DFT (r2SCAN) gives a Hg-for-Si substitution in quartz (SiO2) [P3_221] (in the q = -2 charge state) a Bader effective charge of an individual Si atom at a distance of 3.4 Å from the defect center of 3.20 e, a Bader effective charge of an individual O atom at a distance of 3.7 Å from the defect center of -1.62 e and a mean QTAIM charge q(O) of 2 atoms 3.8 Å from the centre of the defect of -1.62 e.